First-principles data

Task: estimate the r²SCAN+rVV10 result for Cr₂IrSe₅ (C2/c, monoclinic).
Answer: total magnetic moment per atom 0.00 μ_B/atom

Q: What does r²SCAN give for Ga₂NSc₆ (Fm3̄m, cubic) (remark: the magnetic order is undecided)?
A: The total magnetic moment per atom is 0.12 μ_B/atom.

Q: What does r²SCAN+U give for O₅Sr₃V (P4/nmm, tetragonal) (remark: the magnetic order is undecided)?
A: The total magnetic moment per atom is 0.00 μ_B/atom.

Q: What does r²SCAN+rVV10 give for MgNi2Bi (R3m)?
A: The total magnetic moment per atom is 0.00 μ_B/atom.

Task: estimate the r²SCAN result for Cu₄O₅W (I4, tetragonal).
Answer: total magnetic moment per atom 0.00 μ_B/atom

Task: estimate the r²SCAN result for GeMn₂V (Fm3̄m, cubic).
Answer: total magnetic moment per atom 1.23 μ_B/atom

Q: What does r²SCAN give for TcNi2B2 (Pmmm)?
A: The total magnetic moment per atom is 0.00 μ_B/atom.

Q: What does r²SCAN+U+rVV10 give for PbMnO(BO3) (Pnma)?
A: The total magnetic moment per atom is 0.57 μ_B/atom.

Q: What does r²SCAN+rVV10 give for Fe₂HfSe₄ (P4₁22, tetragonal)?
A: The total magnetic moment per atom is 0.00 μ_B/atom.

Q: What does r²SCAN give for NiTiW₂ (F4̄3m, cubic)?
A: The total magnetic moment per atom is 0.00 μ_B/atom.

Q: What does r²SCAN give for Al₂CuMnRh (I4mm, tetragonal) (remark: the magnetic order is undecided)?
A: The total magnetic moment per atom is 0.00 μ_B/atom.

Q: What does r²SCAN give for Ti2TaVN6 (R3)?
A: The total magnetic moment per atom is 0.00 μ_B/atom.